Formula, Space group, System, Functional, Longest Pt–neighbour distance in the first coordination sphere [Å], out-of-plane strain normal to (001) [%]
Pt2Pd2GeSi3, Pm, biaxially strained by +2% in the (001) plane, GGA-PBEsol, 3.042, -1.989